First-principles data

According to HSE06, AgIn2BiS2 in No. 119 (remark: doubtful: it includes the strain energy of another functional's geometry) has a formation energy per atom of -0.28 eV atom⁻¹.
At the HSE06 level, TiNb2CN2 in No. 156 shows a formation energy per atom of -0.99 eV atom⁻¹.
According to PET-OMat-S+D3(BJ) (machine-learned potential), Hf3Se5Te in R3 has a formation energy per atom of -1.25 eV atom⁻¹.
At the MS-PBEl level, ZrAuAl2 in No. 123 shows a formation energy per atom of -0.67 eV atom⁻¹.
According to HSE06, Hf2AlSi2 in No. 71 has a formation energy per atom of -0.69 eV atom⁻¹.
At the PBEsol level, YNi2Zn in R-3m shows a formation energy per atom of -0.38 eV atom⁻¹.
According to HSE06, W4CuAl3 in No. 156 has a formation energy per atom of 0.24 eV atom⁻¹.
According to PBEsol, B2Al2N3As in Pmm2 has a formation energy per atom of -0.54 eV atom⁻¹.